Compound, Symmetry, Functional, Remark, Hole effective mass mh* harmonically averaged over directions [m_0]
NaAg2GaCl6, "R3, no. 146", r2SCAN, -, 2.897
SrPbAlNbO6, "F-43m, no. 216", PBEsol, doubtful, 0.936